DFT results

Formula & Space group & System & Theory & Remark & Result & lab value \\
\hline
SbVC2 & R3m, #160 & isolated sheet, 4 layers & GGA-PBE & - & calculated Eg 0.0 eV & - \\
Cd6S3SeTe2 & P3m1 & neutral S vacancy (site 1 of 3), 36-atom cell & GGA-PBE & - & average displacement of first-nearest-neighbor atoms away from the defect site 0.059 Å; maximum host-atom displacement 0.857 Å & - \\
MgBaC2O6(11-20) surface & R-3m, #166 & 5.0 Å film & HSE06@PBE & - & electron affinity 2.1 eV & - \\
NbW2MoSe8 & P-6m2 & As substituting for Se (site 3 of 4), 1 in 24 & PBE+D3(BJ) & - & substitutional energy 1.5 eV & - \\
PtFeSi2(001) surface & P21, #4 & 4.7 Å film & GGA-PBEsol & doubtful & E_vac − E_VBM 5.1 eV & - \\
ScSb3Se2Te4 & Pm, #6 & - & PBE+D3(BJ) & - & orientationally averaged effective hole mass (harmonic average) 0.141 m_e & - \\
ordered Mg0.5Cd0.5SO4 & Amm2, #38 & - & r²SCAN & - & mean Cd–neighbor distance (6 nearest neighbors) 2.358 Å & - \\
ordered Cd0.5Hg0.5IrO3 & Amm2, #38 & - & MACE-MPA-0 (machine-learned potential) & - & highest phonon frequency at q = 0 for the cell used in the calculation 586.3 1/cm & - \\
Sn2ZrGeSi2N8 & Pm, #6 & - & LDA & - & electron effective mass 0.31 m_e & - \\
Si3C(11-20) surface & P3m1, #156 & 6.8 Å film & GGA-PBEsol & - & calculated minimum direct energy gap 0.542 eV & - \\
SnO & Pnma, #62 & isolated sheet, 4 layers & HSE & - & E_vac − E_VBM 5.4 eV & SnO (P4/nmm): ionisation energy 4.65 eV (film, p-type, measured in air, photoelectron spectroscopy in air) \\
CuPt-ordered Ga0.5Al0.5As(11-20) surface & - & 4.0 Å film & GGA-PBE & - & E_vac − E_VBM 5.5 eV & - \\
Zn2MgS2Se & P3m1, #156 & As_Se center, under +1.5% of biaxial strain in the (0001) plane (on the ordered crystal's own axes), 1 in 4 & PET-OMat-S+D3(BJ) (machine-learned potential) & - & substitutional energy 2.0 eV & - \\
Ti2HfCN2 & P3m1 & neutral B interstitial, 24-atom cell & GGA-PBEsol & - & maximum host-atom displacement 0.444 Å & - \\
GaInMgO4 & Imma, #74 & - & GGA-PBE & - & ρ_calc 5.380 g/cc; average nearest-neighbour interatomic distance 2.044 Å; lattice parameter a 6.134 Å; lattice parameter b 6.268 Å; c-axis lattice parameter 8.762 Å; mean Ga–neighbor distance (6 nearest neighbors) 2.061 Å & - \\
ordered Sn0.5Si0.5S2 & P-4m2, #115 & Br_S center (next to 2 Si), 1 in 16 & r²SCAN+rVV10 & doubtful: it includes the strain energy of another functional's geometry & substitutional energy 1.0 eV & - \\